Relaxed structures from a DFT study of Ga on Mg's site next to Ti on Mg's site in MgO (Fm-3m)

They can include metastable forms and reference structures, such as a clean host or a free molecule. Learned potentials proposed many of the starting structures, and made any amorphous part.

A periodic cell (GaMg78O80Ti, charge +2, net moment 1 μB), relaxed in HSE06:
160
Lattice="4.2019 8.4039 -8.4039 8.4039 8.4039 4.2019 8.4039 -8.4039 4.2019" pbc="T T T"
O 8.393 4.213 -6.303
Ti 4.201 6.293 -6.293
O 6.208 6.309 -6.31
Mg 6.331 8.444 -6.288
O 8.406 12.608 -6.3
O 12.605 2.028 -4.201
O 8.41 2.092 -4.202
Mg 10.485 2.126 -4.206
O 2.105 4.208 -4.208
Mg 4.201 4.176 -4.177
O 6.296 4.207 -4.209
Mg 8.403 4.203 -4.2
O 10.512 4.198 -4.205
O 4.202 6.306 -4.22
Mg 6.323 6.3 -4.161
O 8.392 6.304 -4.217
Mg 10.506 6.308 -4.202
O 6.286 8.398 -4.216
Mg 8.407 8.406 -4.201
O 10.5 8.402 -4.208
O 8.402 10.505 -4.205
Mg 10.503 10.494 -4.207
O 12.605 10.502 -4.199
O 10.52 12.618 -4.196
O 12.605 14.785 -4.191
O 12.605 -0.01 -2.179
Mg 6.3 0.001 -2.101
O 8.423 -0.01 -2.112
Mg 10.476 0.04 -2.086
O 2.094 2.097 -2.096
Mg 4.204 2.099 -2.099
O 6.303 2.098 -2.102
Mg 8.398 2.109 -2.099
O 10.514 2.099 -2.108
Mg 12.605 2.139 -2.083
O 14.697 2.099 -2.107
O 4.2 4.203 -2.099
Mg 6.304 4.198 -2.095
O 8.403 4.204 -2.105
Mg 10.501 4.21 -2.1
O 12.605 4.199 -2.111
Mg 14.708 4.21 -2.098
O 6.298 6.304 -2.101
Mg 8.407 6.302 -2.1
O 10.5 6.303 -2.105
Mg 12.604 6.307 -2.1
O 14.709 6.303 -2.097
O 8.399 8.403 -2.109
Mg 10.504 8.4 -2.106
O 12.602 8.401 -2.099
Mg 14.703 8.4 -2.101
O 16.816 8.403 -2.087
Mg 8.399 10.501 -2.105
O 10.506 10.504 -2.102
Mg 12.604 10.477 -2.099
O 14.702 10.503 -2.099
Mg 10.483 12.564 -2.1
O 12.605 12.623 -2.104
Mg 14.727 12.564 -2.098
Mg 6.306 -2.101 -0.001
O 8.417 -2.1 -0.012
Mg 10.484 -2.103 0.041
O 2.013 -0.003 0.004
Mg 4.23 0.003 -0.002
O 6.308 -0.002 -0.003
Mg 8.402 0.003 0.004
O 10.522 -0.006 -0.013
Mg 12.605 0.021 0.045
Mg 2.119 2.126 -0.003
O 4.194 2.09 0.002
Mg 6.307 2.101 0
O 8.408 2.099 -0.004
Mg 10.502 2.11 0.006
O 12.605 2.094 -0.008
Mg 14.709 2.111 0.006
Mg 4.204 4.203 0.003
O 6.304 4.201 0.001
Mg 8.404 4.199 -0.005
O 10.503 4.203 -0.001
Mg 12.604 4.209 0.003
O 14.707 4.205 0.001
Mg 16.803 4.199 -0.003
Mg 6.301 6.301 -0.002
O 8.402 6.313 0.003
Mg 10.506 6.301 -0.007
O 12.601 6.304 0.001
Mg 14.699 6.302 -0.002
O 16.826 6.314 0.011
Mg 18.88 6.287 -0.039
Mg 8.403 8.405 -0.031
O 10.491 8.404 0.006
Mg 12.605 8.4 -0.002
O 14.703 8.402 0.004
Mg 16.779 8.406 -0.003
O 18.995 8.401 0.004
Mg 10.504 10.501 0
O 12.602 10.503 -0.001
Mg 14.704 10.499 0.004
Mg 6.303 -4.198 2.098
O 8.406 -4.205 2.108
Mg 10.506 -4.202 2.105
Mg 4.228 -2.101 2.102
O 6.305 -2.1 2.097
Mg 8.402 -2.096 2.106
O 10.511 -2.101 2.102
Mg 12.605 -2.103 2.128
O 4.183 -0.01 2.088
Mg 6.31 0.001 2.101
O 8.409 -0.002 2.097
Mg 10.503 0.004 2.111
O 12.608 -0.002 2.105
Mg 14.707 0.005 2.106
Mg 4.208 2.108 2.102
O 6.302 2.099 2.1
Mg 8.404 2.093 2.096
O 10.506 2.101 2.101
Mg 12.605 2.107 2.108
O 14.706 2.103 2.1
Mg 6.3 4.195 2.093
O 8.403 4.209 2.11
Mg 10.507 4.196 2.094
O 12.601 4.205 2.105
Mg 14.703 4.203 2.101
O 16.818 4.213 2.099
O 6.313 6.309 2.105
Mg 8.403 6.285 2.065
O 10.493 6.309 2.105
Mg 12.609 6.301 2.094
O 14.703 6.305 2.103
Mg 16.781 6.302 2.101
O 19.002 6.31 2.094
Mg 10.522 8.408 2.078
O 12.595 8.402 2.113
O 8.403 8.404 2.176
Mg 8.404 -4.169 4.201
O 10.496 -4.207 4.203
O 8.404 -2.097 4.201
Mg 10.504 -2.097 4.207
O 12.607 -2.1 4.208
Mg 8.404 -0.004 4.201
O 10.507 0 4.206
Mg 12.603 0.002 4.204
O 14.716 0.002 4.209
Mg 10.506 2.091 4.2
O 12.605 2.103 4.207
Mg 14.704 2.106 4.199
O 16.808 2.095 4.205
Mg 8.403 4.155 4.182
O 10.488 4.214 4.21
Mg 12.609 4.199 4.2
O 14.707 4.206 4.203
Mg 16.805 4.203 4.201
Mg 10.533 6.287 4.163
O 12.587 6.314 4.212
Mg 12.599 -2.102 6.297
Mg 14.688 0.005 6.28
Mg 12.606 2.098 6.301
O 14.712 2.099 6.309
Mg 16.807 2.126 6.279
Ga 16.807 0.033 8.372

A periodic cell (GaMg78O80Ti, charge +1, net moment 2 μB), relaxed in HSE06:
160
Lattice="4.2019 8.4039 -8.4039 8.4039 8.4039 4.2019 8.4039 -8.4039 4.2019" pbc="T T T"
Mg 4.215 6.288 -6.279
O 6.302 6.31 -6.304
Mg 8.407 6.302 -6.299
Mg 6.322 8.407 -6.285
O 8.41 2.093 -4.202
Mg 10.491 2.13 -4.202
O 2.101 4.201 -4.2
Mg 4.202 4.201 -4.199
O 6.301 4.203 -4.204
Mg 8.401 4.205 -4.202
O 10.514 4.199 -4.203
O 4.205 6.313 -4.205
Mg 6.307 6.301 -4.197
O 8.403 6.303 -4.204
Mg 10.504 6.307 -4.203
O 6.292 8.403 -4.208
Mg 8.404 8.402 -4.201
O 10.502 8.401 -4.205
O 8.394 10.495 -4.204
Mg 10.5 10.486 -4.202
O 10.494 12.543 -4.202
Mg 12.596 12.579 -4.201
O 12.609 0.005 -2.173
O 8.414 -0.001 -2.114
Mg 10.49 0.014 -2.078
O 2.097 2.099 -2.097
Mg 4.205 2.105 -2.104
O 6.304 2.1 -2.102
Mg 8.402 2.105 -2.101
O 10.511 2.103 -2.103
Mg 12.607 2.122 -2.083
O 14.702 2.098 -2.106
O 4.202 4.204 -2.1
Mg 6.303 4.201 -2.102
O 8.405 4.203 -2.103
Mg 10.502 4.207 -2.098
O 12.604 4.197 -2.11
Mg 14.706 4.205 -2.099
O 6.304 6.305 -2.101
Mg 8.405 6.303 -2.105
O 10.504 6.303 -2.101
Mg 12.603 6.307 -2.103
O 14.699 6.303 -2.106
O 8.401 8.403 -2.105
Mg 10.505 8.403 -2.103
O 12.602 8.404 -2.099
Mg 14.7 8.405 -2.101
O 16.817 8.403 -2.086
Mg 8.402 10.504 -2.104
O 10.503 10.498 -2.096
Mg 12.605 10.5 -2.101
O 14.706 10.506 -2.1
Mg 16.804 10.509 -2.101
Mg 10.503 12.589 -2.093
O 12.603 12.616 -2.113
Mg 14.709 12.603 -2.1
Mg 6.303 -2.101 0.001
O 8.403 -2.1 0.002
Mg 10.503 -2.102 0.012
Ga 0.024 0.026 0
O 2.039 0.014 0
Mg 4.228 0.004 0
O 6.308 0 -0.004
Mg 8.403 0.001 0.004
O 10.515 0.004 -0.004
Mg 12.606 0.002 0.027
Mg 2.124 2.126 0
O 4.198 2.095 -0.001
Mg 6.307 2.1 -0.003
O 8.407 2.101 -0.001
Mg 10.502 2.106 0.006
O 12.603 2.092 -0.005
Mg 14.705 2.101 0.003
Mg 4.206 4.206 -0.001
O 6.305 4.2 -0.002
Mg 8.404 4.2 -0.003
O 10.503 4.203 0.002
Mg 12.603 4.203 0.004
O 14.695 4.194 -0.001
Mg 16.793 4.188 0
Mg 6.302 6.302 -0.012
O 8.407 6.313 0.004
Mg 10.509 6.302 -0.004
O 12.601 6.303 0
Mg 14.688 6.299 0
O 16.744 6.293 0
Ti 18.901 6.297 0
Mg 8.405 8.406 -0.026
O 10.495 8.404 0.008
Mg 12.605 8.406 -0.003
O 14.698 8.407 0.001
Mg 16.781 8.396 0
O 19.014 8.463 0
Mg 10.507 10.506 -0.001
O 12.603 10.507 0
Mg 14.703 10.506 -0.001
O 4.201 -4.201 2.101
Mg 6.301 -4.196 2.097
O 8.405 -4.206 2.109
Mg 10.508 -4.198 2.099
O 6.302 -2.1 2.1
Mg 8.403 -2.097 2.1
O 10.505 -2.1 2.101
Mg 12.606 -2.101 2.104
O 4.196 0 2.09
Mg 6.307 -0.001 2.1
O 8.407 0 2.099
Mg 10.504 0.002 2.106
O 12.607 0.001 2.106
Mg 14.707 0.002 2.101
Mg 4.205 2.102 2.103
O 6.303 2.094 2.094
Mg 8.404 2.095 2.102
O 10.505 2.103 2.103
Mg 12.605 2.103 2.106
O 14.705 2.1 2.102
O 4.202 4.203 2.099
Mg 6.302 4.185 2.092
O 8.402 4.212 2.114
Mg 10.507 4.2 2.103
O 12.602 4.202 2.104
Mg 14.703 4.202 2.101
O 16.808 4.203 2.102
O 6.309 6.31 2.067
Mg 8.417 6.288 2.078
O 10.504 6.31 2.104
Mg 12.607 6.301 2.1
O 14.698 6.305 2.106
Mg 16.79 6.302 2.11
O 18.915 6.31 2.136
Mg 10.524 8.407 2.083
O 12.598 8.406 2.11
Mg 14.704 8.405 2.099
O 8.408 8.409 2.173
O 8.416 -6.363 4.202
Mg 8.406 -4.174 4.201
O 10.498 -4.205 4.202
O 8.403 -2.098 4.2
Mg 10.503 -2.096 4.2
O 12.604 -2.099 4.202
Mg 8.404 -0.001 4.202
O 10.508 0 4.206
Mg 12.603 0.001 4.201
O 14.717 0.004 4.208
O 8.406 2.094 4.202
Mg 10.504 2.098 4.204
O 12.606 2.101 4.206
Mg 14.704 2.107 4.198
O 16.807 2.094 4.208
O 10.494 4.209 4.204
Mg 12.607 4.2 4.203
O 14.707 4.204 4.203
Mg 16.807 4.205 4.2
Mg 10.531 6.29 4.203
O 12.599 6.314 4.203
O 8.46 6.41 4.202
Mg 12.589 -2.101 6.295
Mg 14.692 0.014 6.281
O 14.713 2.103 6.305
Mg 16.81 2.123 6.285

A periodic cell (GaMg78O80Ti, charge -1, net moment 2 μB), relaxed in HSE06:
160
Lattice="4.2019 8.4039 -8.4039 8.4039 8.4039 4.2019 8.4039 -8.4039 4.2019" pbc="T T T"
Mg 4.214 6.304 -6.322
O 6.315 6.303 -6.291
Mg 8.401 6.3 -6.3
Mg 6.3 8.408 -6.278
O 8.406 8.405 -6.291
Mg 8.406 10.512 -6.3
Mg 10.461 2.115 -4.201
O 8.331 2.158 -4.201
Mg 4.195 4.207 -4.199
O 6.288 4.214 -4.197
Mg 8.385 4.209 -4.202
O 10.496 4.208 -4.201
Mg 12.604 4.217 -4.201
O 4.209 6.295 -4.175
Mg 6.295 6.307 -4.197
O 8.404 6.302 -4.199
Mg 10.499 6.299 -4.203
O 6.327 8.409 -4.172
Mg 8.403 8.404 -4.197
O 10.502 8.399 -4.203
O 8.405 10.51 -4.202
Mg 10.495 10.499 -4.204
O 10.503 12.584 -4.204
Mg 6.286 0 -2.086
O 8.355 0.003 -2.069
Mg 10.502 0.016 -2.12
O 2.105 2.108 -2.1
Mg 4.196 2.102 -2.096
O 6.286 2.103 -2.095
Mg 8.391 2.098 -2.105
O 10.502 2.115 -2.09
Mg 12.608 2.101 -2.078
O 14.715 2.112 -2.096
O 4.199 4.201 -2.095
Mg 6.299 4.202 -2.098
O 8.4 4.202 -2.101
Mg 10.503 4.199 -2.098
O 12.607 4.208 -2.095
Mg 14.711 4.207 -2.099
O 6.307 6.303 -2.099
Mg 8.407 6.295 -2.104
O 10.509 6.299 -2.108
Mg 12.604 6.299 -2.1
O 14.7 6.302 -2.104
Mg 6.308 8.41 -2.1
O 8.414 8.406 -2.11
Mg 10.511 8.402 -2.107
O 12.605 8.397 -2.109
Mg 14.694 8.4 -2.118
Mg 8.41 10.522 -2.109
O 10.506 10.503 -2.108
Mg 12.601 10.493 -2.088
O 14.695 10.494 -2.102
Mg 16.799 10.5 -2.096
Mg 10.518 12.626 -2.109
O 12.607 12.565 -2.069
Mg 14.7 12.598 -2.105
O 12.646 0.043 -1.917
Mg 8.41 8.406 -0.052
O 10.503 -4.202 0.009
Mg 6.302 -2.105 0
O 8.394 -2.101 0.008
Mg 10.512 -2.09 0.013
O 2.161 0.008 0.004
Mg 4.211 -0.001 0.007
O 6.289 -0.001 0.011
Mg 8.398 -0.002 -0.002
O 10.488 0.011 0.024
Mg 2.106 2.11 0.003
O 4.205 2.109 0.006
Mg 6.3 2.107 0.003
O 8.396 2.095 -0.006
Mg 10.504 2.098 0.003
O 12.609 2.126 0.03
Mg 14.709 2.107 0.006
Mg 4.209 4.209 0.004
O 6.301 4.198 -0.008
Mg 8.404 4.199 -0.003
O 10.508 4.2 0
Mg 12.604 4.203 0.007
O 14.709 4.205 0
Mg 16.823 4.222 -0.003
Mg 6.317 6.312 -0.013
O 8.419 6.29 -0.025
Mg 10.502 6.301 -0.003
O 12.605 6.299 -0.001
Mg 14.698 6.294 0
O 16.781 6.304 -0.002
Ti 19.054 6.451 -0.001
O 10.53 8.405 -0.03
Mg 12.6 8.401 -0.001
O 14.669 8.405 -0.001
Mg 16.683 8.425 -0.001
Ga 20.991 8.387 0.002
O 18.571 8.554 0.001
Mg 10.502 10.509 -0.006
O 12.599 10.501 0.009
Mg 14.682 10.526 0.002
Mg 12.605 0.004 0.052
O 8.446 8.445 1.917
O 6.316 6.315 2.012
O 4.203 -4.201 2.102
Mg 6.302 -4.203 2.1
O 8.403 -4.195 2.097
Mg 10.504 -4.201 2.102
O 6.299 -2.103 2.104
Mg 8.4 -2.102 2.097
O 10.501 -2.1 2.106
Mg 12.608 -2.106 2.107
Mg 6.297 -0.002 2.103
O 8.393 -0.006 2.101
Mg 10.498 0 2.102
O 12.604 0.001 2.109
O 6.3 2.096 2.101
Mg 8.401 2.088 2.083
O 10.505 2.091 2.101
Mg 12.609 2.109 2.107
O 14.713 2.111 2.099
O 4.208 4.211 2.101
Mg 6.317 4.219 2.106
O 8.408 4.159 2.067
Mg 10.502 4.192 2.105
O 12.612 4.205 2.103
Mg 14.712 4.208 2.099
O 16.814 4.217 2.094
Mg 8.419 6.302 2.12
O 10.519 6.3 2.091
Mg 12.603 6.3 2.103
O 14.699 6.303 2.103
Mg 16.822 6.319 2.093
Mg 10.501 8.406 2.082
O 12.604 8.403 2.102
O 18.918 6.317 2.189
O 8.411 -6.238 4.204
O 10.51 -4.193 4.204
O 8.401 -2.102 4.2
Mg 10.51 -2.102 4.202
O 12.603 -2.102 4.193
Mg 8.4 -0.008 4.196
O 10.497 -0.007 4.191
Mg 12.612 -0.004 4.2
O 14.702 0.01 4.177
O 8.403 2.065 4.198
Mg 10.524 2.08 4.2
O 12.619 2.09 4.199
Mg 14.714 2.099 4.198
O 16.813 2.129 4.171
Mg 8.424 4.08 4.2
O 10.562 4.133 4.202
Mg 12.615 4.187 4.204
O 14.709 4.204 4.199
Mg 16.813 4.212 4.194
O 8.553 5.968 4.202
Mg 10.518 6.26 4.203
O 12.611 6.295 4.206
Mg 12.623 -2.087 6.308
O 12.563 0.002 6.268
Mg 14.709 0.015 6.322
O 14.707 2.115 6.293
Mg 16.81 2.101 6.282

A periodic cell (GaMg78O80Ti, charge +2, net moment 1 μB), relaxed in DD-r2SCAN (33.3% exact exchange):
160
Lattice="4.1658 8.3316 -8.3316 8.3316 8.3316 4.1658 8.3316 -8.3316 4.1658" pbc="T T T"
O 6.163 6.255 -6.255
O 8.322 4.175 -6.248
Ti 4.165 6.239 -6.238
Mg 6.279 8.372 -6.233
O 8.334 12.499 -6.245
O 12.497 2.009 -4.165
O 8.338 2.074 -4.165
Mg 10.395 2.108 -4.169
O 2.087 4.171 -4.171
O 6.242 4.171 -4.172
Mg 8.331 4.166 -4.163
O 10.421 4.162 -4.168
O 8.321 6.249 -4.179
O 4.166 6.252 -4.18
Mg 10.416 6.253 -4.165
O 6.232 8.326 -4.179
Mg 8.335 8.334 -4.163
O 10.41 8.33 -4.171
O 8.33 10.414 -4.168
Mg 10.412 10.404 -4.17
O 12.497 10.411 -4.162
O 10.429 12.509 -4.159
O 12.497 14.659 -4.159
Mg 4.165 4.139 -4.139
Mg 6.271 6.246 -4.124
O 12.497 -0.006 -2.161
Mg 6.246 0 -2.082
O 8.349 -0.009 -2.093
Mg 10.384 0.04 -2.067
O 2.075 2.078 -2.077
Mg 4.168 2.081 -2.08
O 6.249 2.08 -2.083
Mg 8.325 2.091 -2.08
O 10.423 2.081 -2.09
Mg 12.497 2.12 -2.064
O 14.571 2.081 -2.088
O 4.164 4.166 -2.08
Mg 6.249 4.161 -2.076
O 8.33 4.167 -2.086
Mg 10.411 4.174 -2.081
O 12.496 4.163 -2.092
Mg 14.582 4.174 -2.08
O 6.244 6.25 -2.082
Mg 8.335 6.248 -2.081
O 10.41 6.249 -2.086
O 14.582 6.249 -2.078
Mg 12.496 6.252 -2.082
O 8.326 8.331 -2.09
Mg 10.413 8.327 -2.087
O 12.494 8.328 -2.08
Mg 14.576 8.327 -2.083
O 16.672 8.331 -2.069
Mg 8.326 10.41 -2.086
O 10.415 10.413 -2.083
Mg 12.496 10.387 -2.081
O 14.577 10.412 -2.08
Mg 10.391 12.455 -2.081
O 12.496 12.511 -2.086
Mg 14.602 12.455 -2.08
Mg 6.251 -2.083 0
O 8.343 -2.082 -0.01
Mg 10.392 -2.085 0.042
O 1.994 -0.003 0.005
Mg 4.192 0.003 -0.002
O 6.253 -0.002 -0.002
Mg 8.329 0.003 0.004
O 10.431 -0.006 -0.012
Mg 12.497 0.023 0.046
Mg 2.101 2.108 -0.002
O 4.157 2.072 0.003
Mg 6.252 2.083 0
O 8.336 2.08 -0.003
Mg 10.411 2.092 0.007
O 12.497 2.076 -0.007
Mg 14.582 2.093 0.007
Mg 4.168 4.167 0.004
O 6.249 4.165 0.002
Mg 8.331 4.163 -0.005
O 10.413 4.167 0
Mg 12.496 4.173 0.003
O 14.58 4.168 0.001
Mg 16.658 4.162 -0.002
Mg 6.246 6.246 -0.002
Mg 10.416 6.247 -0.007
O 12.493 6.249 0.002
Mg 14.573 6.248 -0.001
Mg 18.715 6.233 -0.039
O 8.33 6.258 0.004
O 16.68 6.259 0.011
Mg 8.33 8.333 -0.027
O 10.402 8.332 0.006
Mg 12.497 8.327 -0.002
O 14.577 8.33 0.005
Mg 16.636 8.334 -0.002
O 18.834 8.329 0.004
Mg 10.414 10.41 0
O 12.494 10.413 0
Mg 14.578 10.408 0.005
Mg 8.331 6.23 2.048
Mg 6.248 -4.162 2.08
O 8.333 -4.169 2.09
Mg 10.415 -4.165 2.088
Mg 4.19 -2.084 2.084
O 6.25 -2.083 2.08
Mg 8.329 -2.079 2.089
O 10.419 -2.083 2.085
Mg 12.497 -2.084 2.109
O 4.148 -0.009 2.071
Mg 6.255 0 2.083
O 8.336 -0.002 2.079
Mg 10.412 0.003 2.094
O 12.499 -0.002 2.088
Mg 14.58 0.004 2.089
Mg 4.172 2.09 2.085
O 6.248 2.081 2.083
Mg 8.332 2.075 2.079
O 10.415 2.083 2.084
Mg 12.497 2.089 2.091
O 14.58 2.084 2.083
Mg 6.246 4.158 2.075
O 8.331 4.173 2.091
Mg 10.417 4.16 2.076
O 12.493 4.169 2.087
Mg 14.577 4.166 2.083
O 16.673 4.175 2.082
Mg 12.501 6.247 2.076
Mg 16.638 6.247 2.084
O 6.258 6.255 2.087
O 10.403 6.255 2.087
O 14.578 6.251 2.085
O 18.83 6.255 2.077
Mg 10.432 8.335 2.06
O 12.487 8.33 2.095
O 8.33 8.332 2.159
Mg 8.331 4.119 4.144
Mg 10.444 6.233 4.127
O 10.405 -4.171 4.167
Mg 8.331 -4.136 4.166
O 8.332 -2.08 4.165
Mg 10.413 -2.079 4.171
O 12.499 -2.083 4.172
Mg 8.331 -0.004 4.166
O 10.417 0 4.17
Mg 12.494 0.001 4.169
O 14.589 0.002 4.174
Mg 10.416 2.073 4.164
O 12.496 2.085 4.172
Mg 14.577 2.087 4.163
O 16.663 2.077 4.17
O 10.398 4.178 4.174
Mg 12.501 4.162 4.164
O 14.581 4.169 4.167
Mg 16.66 4.167 4.165
O 12.479 6.259 4.176
Mg 12.49 -2.085 6.243
Mg 14.561 0.004 6.226
Mg 12.498 2.08 6.247
Mg 16.662 2.108 6.225
O 14.586 2.08 6.255
Ga 16.662 0.034 8.299

A periodic cell (GaMg78O80Ti, charge +1, net moment 2 μB), relaxed in DD-r2SCAN (33.3% exact exchange):
160
Lattice="4.1658 8.3316 -8.3316 8.3316 8.3316 4.1658 8.3316 -8.3316 4.1658" pbc="T T T"
Mg 4.18 6.233 -6.223
Mg 8.335 6.247 -6.244
O 6.249 6.255 -6.249
Mg 6.268 8.334 -6.231
Mg 8.334 10.414 -6.246
O 8.336 2.076 -4.165
Mg 10.4 2.112 -4.165
O 2.082 4.163 -4.162
Mg 4.165 4.164 -4.162
O 6.246 4.166 -4.167
Mg 8.328 4.169 -4.166
O 10.423 4.162 -4.166
Mg 6.252 6.246 -4.16
O 8.331 6.248 -4.167
O 4.169 6.258 -4.168
Mg 10.414 6.252 -4.166
O 6.237 8.33 -4.172
Mg 8.332 8.329 -4.165
O 10.412 8.328 -4.168
O 8.322 10.404 -4.168
Mg 10.411 10.395 -4.166
O 10.409 12.43 -4.166
Mg 12.492 12.47 -4.165
O 12.499 0.003 -2.159
O 8.341 -0.002 -2.095
Mg 10.398 0.015 -2.058
O 2.078 2.079 -2.078
Mg 4.169 2.086 -2.086
O 6.249 2.081 -2.084
Mg 8.329 2.087 -2.082
O 10.42 2.085 -2.083
Mg 12.498 2.103 -2.065
O 14.575 2.079 -2.088
O 4.165 4.166 -2.082
Mg 6.249 4.165 -2.084
O 8.332 4.166 -2.084
Mg 10.412 4.17 -2.08
O 12.495 4.16 -2.091
Mg 14.579 4.169 -2.08
O 6.249 6.25 -2.083
Mg 8.333 6.248 -2.086
O 10.414 6.248 -2.083
O 14.572 6.248 -2.088
Mg 12.495 6.252 -2.085
O 8.329 8.33 -2.086
Mg 10.414 8.33 -2.085
O 12.493 8.331 -2.081
Mg 14.573 8.332 -2.082
O 16.672 8.33 -2.069
Mg 8.33 10.412 -2.085
O 10.412 10.407 -2.076
Mg 12.496 10.408 -2.083
O 14.58 10.415 -2.081
Mg 16.659 10.418 -2.083
Mg 10.412 12.479 -2.073
O 12.494 12.506 -2.094
Mg 14.583 12.494 -2.081
Mg 6.248 -2.083 0.002
O 8.329 -2.082 0.003
Mg 10.412 -2.084 0.014
Ga 0.022 0.023 0.001
O 2.018 0.012 0.001
Mg 4.189 0.003 0
O 6.253 -0.001 -0.004
Mg 8.331 0 0.004
O 10.425 0.004 -0.002
Mg 12.497 0.001 0.025
Mg 2.105 2.106 0
O 4.161 2.077 0
Mg 6.252 2.081 -0.003
O 8.334 2.083 0
Mg 10.412 2.088 0.006
O 12.495 2.073 -0.005
Mg 14.578 2.082 0.003
Mg 4.169 4.169 -0.001
O 6.251 4.162 -0.002
Mg 8.331 4.164 -0.003
O 10.413 4.167 0.003
Mg 12.494 4.166 0.004
O 14.569 4.158 -0.001
Mg 16.648 4.151 0.001
Mg 6.247 6.247 -0.012
Mg 10.418 6.247 -0.004
O 12.492 6.249 0
Mg 14.561 6.245 0
O 16.596 6.243 0.001
Ti 18.738 6.241 0.001
O 8.335 6.258 0.004
Mg 8.332 8.333 -0.023
O 10.404 8.331 0.008
Mg 12.496 8.333 -0.003
O 14.57 8.335 0.002
Mg 16.636 8.328 0
O 18.846 8.395 0.001
Mg 10.416 10.414 0
O 12.494 10.416 0
Mg 14.576 10.415 0
O 6.255 6.255 2.042
O 4.165 -4.165 2.084
Mg 6.246 -4.161 2.08
O 8.332 -4.171 2.092
Mg 10.417 -4.163 2.082
O 6.247 -2.083 2.082
Mg 8.33 -2.08 2.083
O 10.415 -2.083 2.084
Mg 12.497 -2.083 2.086
O 4.159 -0.001 2.073
Mg 6.252 -0.002 2.082
O 8.334 -0.001 2.082
Mg 10.413 0.002 2.088
O 12.499 0.001 2.088
Mg 14.58 0.001 2.083
O 6.249 2.075 2.076
Mg 8.332 2.077 2.084
O 10.414 2.084 2.085
Mg 12.496 2.084 2.088
O 14.579 2.082 2.084
Mg 6.248 4.147 2.073
O 4.166 4.166 2.082
O 8.33 4.174 2.095
Mg 10.417 4.163 2.084
O 12.494 4.165 2.086
Mg 14.576 4.165 2.083
O 16.664 4.166 2.083
Mg 8.346 6.233 2.059
Mg 12.498 6.246 2.082
O 14.571 6.25 2.089
Mg 16.644 6.247 2.094
O 10.414 6.255 2.086
O 18.752 6.255 2.125
Mg 10.434 8.334 2.066
O 12.489 8.333 2.092
Mg 14.577 8.332 2.081
O 8.334 8.335 2.16
O 8.343 -6.312 4.166
O 10.408 -4.17 4.166
Mg 8.333 -4.141 4.166
O 8.33 -2.081 4.164
Mg 10.412 -2.079 4.164
O 12.495 -2.082 4.165
Mg 8.332 -0.002 4.166
O 10.417 0 4.17
Mg 12.495 0.001 4.165
O 14.59 0.004 4.171
O 8.335 2.075 4.167
Mg 10.414 2.079 4.168
O 12.497 2.082 4.17
Mg 14.578 2.088 4.162
O 16.663 2.075 4.173
O 10.406 4.171 4.168
Mg 12.499 4.163 4.167
O 14.58 4.167 4.167
Mg 16.662 4.168 4.165
Mg 10.442 6.234 4.167
O 8.393 6.349 4.167
O 12.49 6.258 4.168
Mg 12.478 -2.084 6.238
Mg 14.564 0.015 6.225
Mg 16.665 2.104 6.231
O 14.586 2.085 6.25
